DFT results

| Formula | Symmetry | Theory | Bulk modulus [GPa] |
|---|---|---|---|
| ordered Ge$_{0.125}$Si$_{0.875}$ | P$\bar{4}$3m, #215 | GGA-PBEsol | 91 |